Relaxed structures from a DFT study of ZrCp(NMe2)3 adsorbed on bare θ-TaN(0001), ending in Ta

They can include metastable forms and reference structures, such as a clean host or a free molecule. Learned potentials proposed many of the starting structures, and made any amorphous part.

A slab (C11H23N39Ta48Zr), relaxed in vdW-DF2 with the first 36 atoms held:
122
Lattice="10.427 0 0 -5.2135 9.03 0 0 0 33.9009" pbc="T T F"
Ta 0 0 5.136
Ta 5.214 0 5.136
Ta 2.606 1.505 5.136
Ta 7.82 1.505 5.136
Ta 0 3.01 5.136
Ta 5.214 3.01 5.136
Ta -2.606 4.515 5.136
Ta 2.606 4.515 5.136
Ta 0 6.02 5.136
Ta 5.213 6.02 5.136
Ta -2.606 7.525 5.136
Ta 2.606 7.525 5.136
N 3.475 0 6.616
N 8.689 0 6.616
N 0.869 1.505 6.616
N 6.083 1.505 6.616
N -1.738 3.01 6.616
N 3.475 3.01 6.616
N 0.869 4.515 6.616
N 6.083 4.515 6.616
N -1.738 6.02 6.616
N 3.475 6.02 6.616
N -4.345 7.525 6.616
N 0.869 7.525 6.616
Ta 0 0 8.095
Ta 5.214 0 8.095
Ta 2.606 1.505 8.095
Ta 7.82 1.505 8.095
Ta 0 3.01 8.095
Ta 5.214 3.01 8.095
Ta -2.606 4.515 8.095
Ta 2.606 4.515 8.095
Ta 0 6.02 8.095
Ta 5.213 6.02 8.095
Ta -2.606 7.525 8.095
Ta 2.606 7.525 8.095
N 3.471 0.003 9.576
N 8.694 -0.001 9.579
N 0.867 1.503 9.591
N 6.083 1.508 9.569
N -1.734 3.008 9.578
N 3.47 3.005 9.577
N 0.867 4.507 9.577
N 6.08 4.518 9.573
N -1.737 6.02 9.57
N 3.477 6.02 9.572
N 0.87 7.524 9.569
N 6.079 7.528 9.581
Ta 5.219 0.006 11.044
Ta 0.005 6.01 11.048
Ta 2.612 7.528 11.048
Ta 0 0.001 11.098
Ta 2.599 1.502 11.084
Ta 7.825 1.504 11.06
Ta -0.003 2.998 11.088
Ta 5.208 3.014 11.05
Ta -2.606 4.515 11.051
Ta 2.602 4.511 11.055
Ta 5.213 6.029 11.067
Ta -2.612 7.529 11.057
N 8.687 0.007 12.521
N 6.089 1.52 12.489
N 3.464 3.006 12.504
N 8.673 3.008 12.516
N 0.86 4.491 12.507
N 6.086 4.515 12.494
N -1.73 6.023 12.48
N 3.476 6.018 12.508
N -4.344 7.532 12.537
N 0.86 7.522 12.475
N -1.72 9.026 12.494
N 0.869 1.497 12.611
Ta 7.795 1.522 14.006
Ta 5.265 3.022 13.986
Ta 2.618 4.476 13.964
Ta 7.797 4.513 13.988
Ta -0.052 6.032 13.989
Ta 5.198 6.022 14.044
Ta -2.538 7.513 13.982
Ta 2.527 7.492 14.023
Ta -0.027 9.016 13.971
Ta 2.7 1.523 14.143
Ta -0.015 3.068 14.136
Ta 0.006 0.041 14.187
C 3.321 8.853 15.862
C 3.768 6.5 15.972
C 5.118 7.264 16.059
C 2.662 7.518 16.165
H 7.977 0.679 16.277
C 4.78 8.714 16.358
N 3.171 1.439 16.557
N -0.141 3.456 16.647
H 3.649 5.593 16.559
H -0.06 5.602 16.692
H 5.912 6.852 16.68
Zr 0.993 1.589 16.773
H 4.992 2.555 16.791
H 1.516 4.792 16.797
H -0.53 8.964 16.843
H 3.51 3.508 16.95
H -2.183 8.352 16.865
H -2.149 4.147 16.979
H 2 7.427 17.02
H 8.476 2.406 17.123
C 0.475 4.729 17.107
C 3.657 0.166 17.167
C 3.959 2.542 17.175
C -1.468 3.358 17.33
H 4.804 8.924 17.437
H 0.423 4.819 18.202
H 3.649 0.234 18.264
H 4.015 2.421 18.266
H -1.35 3.462 18.418
N 0.974 1.156 18.902
H 5.672 8.137 19.108
H 1.637 3.164 19.169
C -4.45 8.988 19.722
C 1.415 2.268 19.759
H 2.33 2.017 20.322
H -3.531 8.694 20.255
H -0.013 0.117 20.488
H 0.646 2.548 20.497

A slab (C11H23N39Ta48Zr), relaxed in rev-vdW-DF2 with the first 36 atoms held:
122
Lattice="10.1844 0 0 -5.0922 8.8199 0 0 0 33.1122" pbc="T T F"
Ta 0 0 5.017
Ta 5.092 0 5.017
Ta 2.546 1.47 5.017
Ta 7.638 1.47 5.017
Ta 0 2.94 5.017
Ta 5.092 2.94 5.017
Ta -2.546 4.41 5.017
Ta 2.546 4.41 5.017
Ta 0 5.88 5.017
Ta 5.092 5.88 5.017
Ta -2.546 7.35 5.017
Ta 2.546 7.35 5.017
N 3.394 0 6.462
N 8.487 0 6.462
N 0.849 1.47 6.462
N 5.941 1.47 6.462
N -1.698 2.94 6.462
N 3.395 2.94 6.462
N 0.849 4.41 6.462
N 5.941 4.41 6.462
N -1.698 5.88 6.462
N 3.394 5.88 6.462
N -4.243 7.35 6.462
N 0.849 7.35 6.462
Ta 0 0 7.907
Ta 5.092 0 7.907
Ta 2.546 1.47 7.907
Ta 7.638 1.47 7.907
Ta 0 2.94 7.907
Ta 5.092 2.94 7.907
Ta -2.546 4.41 7.907
Ta 2.546 4.41 7.907
Ta 0 5.88 7.907
Ta 5.092 5.88 7.907
Ta -2.546 7.35 7.907
Ta 2.546 7.35 7.907
N 3.396 0.002 9.361
N 0.852 1.469 9.359
N 5.941 1.469 9.355
N 3.391 2.94 9.359
N 8.486 2.937 9.354
N 0.846 4.412 9.355
N 5.94 4.408 9.351
N -1.695 5.881 9.357
N 3.388 5.885 9.36
N 0.854 7.35 9.365
N -4.241 7.351 9.352
N 3.393 8.814 9.362
Ta 5.093 0 10.808
Ta 2.546 1.473 10.815
Ta 7.639 1.464 10.801
Ta -0.001 2.938 10.799
Ta 5.088 2.938 10.8
Ta 2.54 4.411 10.803
Ta 7.638 4.406 10.794
Ta -0.002 5.885 10.806
Ta 5.09 5.881 10.79
Ta 2.544 7.35 10.831
Ta -2.539 7.351 10.804
Ta -5.09 8.817 10.799
N 3.388 0.016 12.247
N 8.504 0.002 12.237
N 0.868 1.468 12.242
N 5.949 1.482 12.217
N 8.481 2.926 12.221
N 0.834 4.409 12.218
N 5.94 4.418 12.206
N -1.702 5.88 12.226
N 3.403 5.867 12.223
N -4.238 7.339 12.202
N 3.376 2.946 12.251
N 0.858 7.353 12.263
Ta 5.098 5.83 13.641
Ta 5.113 0.067 13.668
Ta 7.693 1.47 13.676
Ta -0.015 2.96 13.666
Ta 5.115 2.975 13.659
Ta 2.554 4.402 13.666
Ta 7.631 4.397 13.673
Ta -0.031 5.811 13.682
Ta -2.614 7.335 13.694
Ta -5.039 8.812 13.656
Ta 2.522 1.49 13.818
Ta 2.56 7.356 13.87
H -0.926 7.376 14.617
H 4.371 1.513 14.705
C -3.516 8.772 15.437
C 1.215 6.655 15.628
C 1.132 8.123 15.551
H 0.329 5.981 15.814
H -3.078 7.78 15.8
H -4.562 8.779 15.848
C 2.463 8.59 15.913
N 2.306 1.097 16.002
H 7.822 0.819 16.121
C 2.539 6.277 16.062
C 3.294 7.465 16.248
H 2.858 5.272 16.349
H 5.8 3.289 16.366
H 0.549 2.189 16.474
Zr 4.321 0.477 16.593
H 4.302 7.499 16.657
C 1.523 1.913 16.933
H 2.071 2.839 17.152
C 5.594 3.244 17.45
H -3.107 6.951 17.583
H 4.97 4.127 17.706
N 4.937 2.005 17.825
H -1.852 5.717 17.849
H 1.331 1.37 17.88
N -1.162 7.727 17.876
H 6.566 3.361 17.973
C -2.184 6.734 18.139
H 0.456 6.448 18.42
H 0.841 8.185 18.44
C 0.042 7.45 18.652
H -2.44 6.706 19.218
C 4.694 1.97 19.262
H 4.17 1.049 19.555
H 4.067 2.829 19.574
H -0.158 7.492 19.742
H 5.641 2.034 19.836

A slab (C11H23N39Ta48Zr), relaxed in vdW-DF2 with the first 36 atoms held:
122
Lattice="10.427 0 0 -5.2135 9.03 0 0 0 33.9009" pbc="T T F"
Ta 0 0 5.136
Ta 5.214 0 5.136
Ta 2.606 1.505 5.136
Ta 7.82 1.505 5.136
Ta 0 3.01 5.136
Ta 5.214 3.01 5.136
Ta -2.606 4.515 5.136
Ta 2.606 4.515 5.136
Ta 0 6.02 5.136
Ta 5.213 6.02 5.136
Ta -2.606 7.525 5.136
Ta 2.606 7.525 5.136
N 3.475 0 6.616
N 8.689 0 6.616
N 0.869 1.505 6.616
N 6.083 1.505 6.616
N -1.738 3.01 6.616
N 3.475 3.01 6.616
N 0.869 4.515 6.616
N 6.083 4.515 6.616
N -1.738 6.02 6.616
N 3.475 6.02 6.616
N -4.345 7.525 6.616
N 0.869 7.525 6.616
Ta 0 0 8.095
Ta 5.214 0 8.095
Ta 2.606 1.505 8.095
Ta 7.82 1.505 8.095
Ta 0 3.01 8.095
Ta 5.214 3.01 8.095
Ta -2.606 4.515 8.095
Ta 2.606 4.515 8.095
Ta 0 6.02 8.095
Ta 5.213 6.02 8.095
Ta -2.606 7.525 8.095
Ta 2.606 7.525 8.095
N 3.477 0 9.587
N 0.872 1.503 9.582
N 6.081 1.502 9.577
N 3.472 3.008 9.582
N 8.688 3.007 9.575
N 0.865 4.518 9.576
N 6.081 4.513 9.573
N -1.735 6.022 9.58
N 3.469 6.026 9.584
N -4.342 7.526 9.574
N 0.874 7.525 9.592
N 3.474 9.024 9.586
Ta 7.818 4.511 11.048
Ta 5.21 6.022 11.046
Ta 5.214 -0.001 11.071
Ta 2.607 1.506 11.078
Ta 7.819 1.497 11.057
Ta -0.001 3.007 11.053
Ta 5.208 3.006 11.056
Ta 2.599 4.518 11.059
Ta -0.001 6.028 11.066
Ta -2.597 7.526 11.064
Ta 2.605 7.526 11.099
Ta -5.211 9.027 11.057
N 3.476 0.016 12.541
N 8.707 0.002 12.526
N 0.892 1.499 12.528
N 6.082 1.514 12.499
N 3.452 3.012 12.534
N 8.683 2.994 12.495
N 0.848 4.516 12.498
N 6.078 4.519 12.487
N -1.742 6.017 12.514
N 3.483 6.008 12.512
N -4.338 7.516 12.485
N 0.886 7.534 12.569
Ta 5.242 0.09 14.012
Ta 7.893 1.527 13.993
Ta -0.014 3.032 13.989
Ta 5.241 3.052 13.989
Ta 2.621 4.49 13.984
Ta 7.811 4.503 13.996
Ta -0.03 5.921 14.012
Ta 5.205 5.96 13.966
Ta -2.706 7.491 14.023
Ta -5.163 9.021 13.988
Ta 2.566 1.53 14.164
Ta 2.612 7.534 14.246
H -0.946 7.543 14.845
H 4.498 1.561 15.067
C -3.632 8.95 15.872
C 1.116 8.33 15.973
C 1.202 6.862 16.084
H 0.326 6.199 16.216
H -3.194 7.989 16.234
H -4.655 8.959 16.293
N 2.342 1.092 16.413
C 2.43 8.798 16.398
H 7.912 0.807 16.565
C 2.498 6.499 16.603
H 5.436 3.53 16.779
C 3.241 7.685 16.799
H 0.589 2.214 16.91
H 2.814 5.504 16.883
Zr 4.396 0.529 17.03
H 4.239 7.735 17.206
C 1.554 1.934 17.355
H 2.109 2.849 17.568
C 5.506 3.403 17.861
H 6.552 3.596 18.144
H 1.365 1.402 18.298
N 5.067 2.063 18.283
H 4.882 4.185 18.326
H -3.319 7.856 18.366
N -1.203 8.018 18.403
H -2.476 6.302 18.494
C -2.455 7.358 18.806
H 0.881 7.911 18.845
H 0.052 6.347 18.86
C -0.056 7.413 19.109
C 5.145 1.953 19.754
H -2.574 7.385 19.899
H 4.797 0.979 20.092
H 6.176 2.1 20.108
H 4.523 2.723 20.234
H -0.181 7.491 20.198
